Calculated properties

According to r2SCAN, a neutral O vacancy in Sc2Ti2Sn2O (I4/mmm) (35-atom cell) has a mean radial displacement of the defect's first coordination shell (positive outward) of -0.053 Å and a maximum change in position of a host atom of 0.070 Å.